Calculated properties

## V2NbC3 [Immm]
WC results
density of states within about 0.4 eV of the Fermi level: 0.526 states/eV per atom

## Pb3La5 [P63/mcm], cadmium at the lead position (Cd_Pb), 8.33% Cd doping
DFT (PBE) results
density of states within about 0.4 eV of the Fermi level: 1.180 states/eV per atom

## TiAs [P63/mmc]
DFT (PBEsol) results
density of states within about 0.4 eV of the Fermi level: 0.496 states/eV per atom

## BaPbNb2O6 [P4/mmm]
DFT (r2SCAN) results
density of states within about 0.4 eV of the Fermi level: 0.281 states/eV per atom

## Ru2Ni [P-3m1], Ag substituting for Ni, 11.1% Ag
DFT (LDA) results
density of states within about 0.4 eV of the Fermi level: 1.277 states/eV per atom

## MoTiW2O8 [Cm], nitrogen at the oxygen position (N_O) (site 6 of 8), 6.25% N doping
DFT (PBEsol) results
density of states within about 0.4 eV of the Fermi level: 0.235 states/eV per atom

## CoNiSi4 [C2/m]
DFT (PBE) results
density of states within about 0.4 eV of the Fermi level: 0.176 states/eV per atom

## NbWMo2S8 [Pmm2], neutral H interstitial, 24-atom cell
r²SCAN+D3(BJ) results
density of states within about 0.4 eV of the Fermi level: 0.183 states/eV per atom

## RhRu11 [Amm2], neutral ruthenium vacancy defect (Vac_Ru) (site 8 of 8), calculated in a cell of 36 atoms
r²SCAN+D3(BJ)-ATM results
density of states within about 0.4 eV of the Fermi level: 0.867 states/eV per atom

## AlInTi6C2 [P4/mmm], neutral titanium vacancy defect (Vac_Ti) (site 2 of 3), calculated in a cell of 30 atoms
DFT (r2SCAN) results
remark: doubtful: the average over energy may be far from the value at the Fermi level itself, and can even change the other way
density of states within about 0.4 eV of the Fermi level: 0.593 states/eV per atom

## yuanjiangite (SnAu), aluminum at the tin position (Al_Sn), 25% Al doping
DFT (LDA) results
density of states within about 0.4 eV of the Fermi level: 0.323 states/eV per atom

## Bi2CuZr6 [P-62m]
PW91 results
density of states within about 0.4 eV of the Fermi level: 0.824 states/eV per atom

## Sn3SiGe4 [P-43m]
DFT (PBEsol) results
density of states within about 0.4 eV of the Fermi level: 0.062 states/eV per atom

## Si2GeSn [P3m1], bismuth at the tin position (Bi_Sn) (next to 3 Ge and 1 Si), 25% Bi doping
DFT (r2SCAN) results
remark: doubtful
density of states within about 0.4 eV of the Fermi level: 0.220 states/eV per atom

## rock-salt ZrC
DFT (PBEsol) results
density of states within about 0.4 eV of the Fermi level: 0.165 states/eV per atom

## TiZr3N4 [Pm-3m]
rVV10 results
density of states within about 0.4 eV of the Fermi level: 0.399 states/eV per atom

## Cu [Fm-3m], Mg substituting for Cu, 1 in 27
DFT (PBE) results
remark: doubtful
density of states within about 0.4 eV of the Fermi level: 0.282 states/eV per atom

## Ge7C [P-3m1], neutral germanium interstitial (Ge_i), calculated in a cell of 48 atoms
GFN1-xTB (tight binding) results
density of states within about 0.4 eV of the Fermi level: 0.212 states/eV per atom

## TaPbS2 [P63/mmc], neutral S vacancy, 32-atom cell
DFT (r2SCAN) results
remark: doubtful
density of states within about 0.4 eV of the Fermi level: 0.316 states/eV per atom

## W2B [I4/mcm], iron at the tungsten position (Fe_W), -2% biaxial strain in the (001) plane, 1/16 doping
DFT (PBE) results
density of states within about 0.4 eV of the Fermi level: 0.540 states/eV per atom
spin polarisation near the Fermi level: -8.06 %
net spin moment of the cell: 1.322 μB
largest spin moment on one atom: 1.352 μB

## RbBi2 [Fd-3m], K substituting for Rb, 1 in 8
DFT (PBE) results
remark: doubtful
density of states within about 0.4 eV of the Fermi level: 0.445 states/eV per atom

## Al9Co2Eu [P6/mmm]
DFT (PBE) results
remark: doubtful
density of states within about 0.4 eV of the Fermi level: 0.493 states/eV per atom
spin polarisation near the Fermi level: 55.42 %

## TaSi3C4 [P3m1], nitrogen at the carbon position (N_C) (site 2 of 8), 4.17% N doping
GFN1-xTB (tight binding) results
remark: doubtful: the average over energy may be far from the value at the Fermi level itself, and can even change the other way
density of states within about 0.4 eV of the Fermi level: 0.295 states/eV per atom

## lautite (CuAsS) [Pnma]
DFT (r2SCAN) results
density of states within about 0.4 eV of the Fermi level: 0.077 states/eV per atom